compound; space group; system; theory; remark; net magnetization [Bohr magnetons per atom]
CoBr2; -; free-standing 2D crystal; DFT-PBE; -; 1.00
V4Ag3LiO12; Cm, #8; -; DFT (r2SCAN); -; 0.00
AlAgPtCo; F-43m, #216; -; AM05; doubtful; 0.06
Ru2PbBaO6; I-42m, #121; -; DFT-PBE; -; 0.38